Computed values

With PBEsol on HSE06 geometries, we obtain for the point defect Hg_Ga in wurtzite GaN (charge +1, spin 1, about Cs symmetry, nucleus: Ga with 4 N at 1.93 to 1.97 Å, 1.97 Å from the atom with the most spin) (remark: the isotropic part lacks core polarization) an isotropic hyperfine parameter a(⁶⁹Ga) of -24.3 MHz and a dipolar hyperfine coupling T(⁶⁹Ga) (A∥ = A_iso + 2T) of 1.16 MHz.